First-principles data

Crystal	Space group	Case	Theory	Remark	Formation energy [eV per atom]
NbMoSe3Te	Pmn21, No. 31	-	vdW-DF-cx	doubtful: it includes the strain energy of another functional's geometry	-0.63
ScTi2PtN	I4/mcm, No. 140	-	DFT (PBEsol)	-	-1.38
Ta5Nb4	Fmmm, No. 69	-	HSE06 hybrid DFT	-	-0.01
MoTlOI4	C2, No. 5	free-standing 2D crystal, 1 layer	r²SCAN+rVV10	not the ground state	-0.93